DFT results

The fluorine-vacancy pair (F_O–Va_O) in monoclinic hafnium oxide (4-fold Hf-coordinated O site (mean distance 2.20 Å) and 3-fold Hf-coordinated O site (mean distance 2.08 Å), total magnetic moment 1 μB for q = 0 and 0 μB for q = -1) was studied in r²SCAN (remark: this method missed its lab check), where its transition level ε(0/-1) measured from the VBM equals 4.54 eV and its transition level ε(0/-1) measured down from the CBM equals 0.05 eV.